Simulation summary

formula; case; theory; remark; result
clean (110) facet of W; "reaction [S]* + Mo(CO)6 → [S]Mo(CO)5* + CO at a full inhibitor layer of benzenethiol (bound by PhSH → C6H5* + S* + ½ H2; 2.0 per nm²), lateral cell area 1.48 nm², under 10 Pa of gas"; transition-state theory on optB88-vdW//r2SCAN+rVV10; "not checked against measurements; from a constrained structure, not a true saddle; with estimated vibrations"; "log10 of net reaction events per site per second at 150 °C, disregarding competing reactions 0.7; log10 of net reaction events per site per second at 250 °C, disregarding competing reactions 0.1; log10 of net reaction events per site per second at 350 °C, disregarding competing reactions 0.4"
amorphous SiO2 with 4.1 OH/nm²; reaction O-H* + Si(nBu)(OH)3 → O-Si(nBu)(OH)2* + H2O (Si(nBu)(OH)3 = butyltrihydroxysilane), lateral cell area 1.45 nm², under 10 Pa of gas; transition-state theory on ωB97M-V//r2SCAN+rVV10; "r2SCAN+rVV10 missed its lab check on sticking probabilities; one patch of a glass that a learned potential made; the slab has a lower form; with estimated vibrations"; "log10 of net reaction events per site per second at 150 °C, disregarding competing reactions -3.3; log10 of net reaction events per site per second at 250 °C, disregarding competing reactions -3.4; log10 of net reaction events per site per second at 350 °C, disregarding competing reactions -3.4; log10 of net reaction events per site per second at 450 °C, disregarding competing reactions -3.5"
amorphous HfO2 with 6.7 OH/nm²; "reaction HfCl4 → HfCl3* + Cl* at a full inhibitor layer of (dimethylamino)trimethylsilane (bound by SiMe3(NMe2) + H* → SiC3H9* + C2H7N; 2.5 per nm²), lateral cell area 1.19 nm², under 10 Pa of gas"; transition-state theory on HSE06-D3(BJ)//r2SCAN+rVV10; "not checked against measurements; a higher saddle may lie on the way; from a constrained structure, not a true saddle; one patch of a glass that a learned potential made; the product can fall back, so it assumes a further step that takes 1 s; with estimated vibrations"; "log10 of net reaction events per site per second at 150 °C, disregarding competing reactions 2.7; log10 of net reaction events per site per second at 250 °C, disregarding competing reactions 1.9; log10 of net reaction events per site per second at 350 °C, disregarding competing reactions -0.4"
amorphous Si3N4 with 4.3 NH2 and 4.3 NH per nm²; reaction N-H* + hexyne → N-(hexyne·H)* (hexyne = 3-hexyne), 1.16 nm² cell, gas at 10 Pa; transition-state theory on rev-vdW-DF2//r2SCAN+rVV10; "this method missed its lab check on sticking probabilities; its edge-sharing tetrahedra may be unusually reactive; one patch of a glass that a learned potential made; the slab has a lower form"; "log10 of net reaction events per site per second at 150 °C, disregarding competing reactions -15.4; log10 of net reaction events per site per second at 250 °C, disregarding competing reactions -12.8; log10 of net reaction events per site per second at 350 °C, disregarding competing reactions -11.0; log10 of net reaction events per site per second at 450 °C, disregarding competing reactions -9.7"
clean TiN(100) surface; "reaction Ru(EtCp)2 → C14H17Ru* + H* (by C-H scission, on the surface's metal atoms; Ru(EtCp)2 = bis(ethylcyclopentadienyl)ruthenium) at a full inhibitor layer of hexanethiol (bound by HexSH → C6H13S* + ½ H2; 5.6 per nm²), lateral cell area 1.78 nm², under 10 Pa of gas"; transition-state theory on rev-vdW-DF2//r2SCAN+rVV10; "not checked against measurements; from a constrained structure, not a true saddle; its electronic state is in doubt; the final products' energy is unknown; with estimated vibrations"; "log10 of net reaction events per site per second at 150 °C, disregarding competing reactions -80.7; log10 of net reaction events per site per second at 250 °C, disregarding competing reactions -65.5; log10 of net reaction events per site per second at 350 °C, disregarding competing reactions -55.1"
amorphous Ta2O5 with 4.7 OH/nm²; reaction O-H* + MoO2(acac)2 → O-MoO2(acac)* + Hacac (MoO2(acac)2 = bis(acetylacetonato)dioxomolybdenum), lateral cell area 1.27 nm², under 10 Pa of gas; transition-state theory on HSE06-D3(BJ)//r2SCAN+rVV10; "r2SCAN+rVV10 missed its lab check on sticking probabilities; a higher saddle may lie on the way; a lower path may exist; one patch of a glass that a learned potential made; the slab has a lower form"; "log10 of net reaction events per site per second at 150 °C, disregarding competing reactions 4.2; log10 of net reaction events per site per second at 250 °C, disregarding competing reactions 4.1; log10 of net reaction events per site per second at 350 °C, disregarding competing reactions 4.1; log10 of net reaction events per site per second at 450 °C, disregarding competing reactions 4.0"
amorphous Al2O3 with 7.2 OH/nm²; "reaction C4H10O3P* + H2 → BuPO3H2 + H* at a full inhibitor layer of butylphosphonic acid (bound by BuPO3H2 + OH* → PC4H10O3* + H2O; 5.4 per nm²), lateral cell area 1.11 nm², under 10 Pa of gas"; transition-state theory on rev-vdW-DF2//r2SCAN+rVV10; "r2SCAN+rVV10 missed its lab check on layers' densities and losses; a higher saddle may lie on the way; one patch of a glass that a learned potential made; other bonds change too; the loss may only thin the layer; the reference surface relaxed to a lower form; the slab has a lower form"; "log10 of net reaction events per site per second at 150 °C, disregarding competing reactions -18.7; log10 of net reaction events per site per second at 250 °C, disregarding competing reactions -14.6; log10 of net reaction events per site per second at 350 °C, disregarding competing reactions -11.8; log10 of net reaction events per site per second at 450 °C, disregarding competing reactions -9.8"
clean (110) facet of Mo; "reaction BuCHCH2 → C6H11* + H* (by C-H scission; BuCHCH2 = 1-hexene), lateral cell area 1.12 nm², under 10 Pa of gas"; transition-state theory on rev-vdW-DF2//r2SCAN+rVV10; this method missed its lab check on sticking probabilities; "log10 of net reaction events per site per second at 150 °C, disregarding competing reactions 4.4; log10 of net reaction events per site per second at 250 °C, disregarding competing reactions 4.4; log10 of net reaction events per site per second at 350 °C, disregarding competing reactions 4.4; log10 of net reaction events per site per second at 450 °C, disregarding competing reactions 4.3"
bare Ru(0001); "reaction Ru(chd)(CO)3 → Ru(chd)(CO)2* + CO* (Ru(chd)(CO)3 = tricarbonyl(1,3-cyclohexadiene)ruthenium) at a full inhibitor layer of ethanol (bound by EtOH → C2H5O* + ½ H2; 5.7 per nm²), less one molecule per cell,, 1.57 nm² cell, gas at 10 Pa"; transition-state theory on optB88-vdW//r2SCAN+rVV10; "not checked against measurements; from a constrained structure, not a true saddle; the inhibitors move aside, over an unknown barrier; the rate leaves out the wait in a deeper state, so may be far too fast; the top may be a constrained point on the way into the layer; with estimated vibrations"; "log10 of net reaction events per site per second at 150 °C, disregarding competing reactions -8.2; log10 of net reaction events per site per second at 250 °C, disregarding competing reactions -7.3; log10 of net reaction events per site per second at 350 °C, disregarding competing reactions -6.7"
clean (111) facet of Cu; "reaction ethanedithiol → HS* + C2H4* + HS* (in which further bonds part too; ethanedithiol = 1,2-ethanedithiol), lateral cell area 0.88 nm², under 10 Pa of gas"; transition-state theory on rev-vdW-DF2//r2SCAN+rVV10; "this method missed its lab check on sticking probabilities; other bonds change too; with estimated vibrations"; "log10 of net reaction events per site per second at 150 °C, disregarding competing reactions 4.1; log10 of net reaction events per site per second at 250 °C, disregarding competing reactions 3.4; log10 of net reaction events per site per second at 350 °C, disregarding competing reactions 1.1; log10 of net reaction events per site per second at 450 °C, disregarding competing reactions -0.9"
Cu2O(100) model of the Cu native oxide, with 5.6 bridging OH sites per nm²; reaction O-H* + RuO4 → O* and (RuO4·H)*, lateral cell area 1.43 nm², under 10 Pa of gas; transition-state theory on HSE06-D3(BJ)//r2SCAN+rVV10; "r2SCAN+rVV10 missed its lab check on sticking probabilities; an electron probably moves on adsorption; its electronic state is in doubt; the product can fall back, so it assumes a further step that takes 1 s"; "log10 of net reaction events per site per second at 150 °C, disregarding competing reactions -7.1; log10 of net reaction events per site per second at 250 °C, disregarding competing reactions -6.0; log10 of net reaction events per site per second at 350 °C, disregarding competing reactions -5.9; log10 of net reaction events per site per second at 450 °C, disregarding competing reactions -6.7"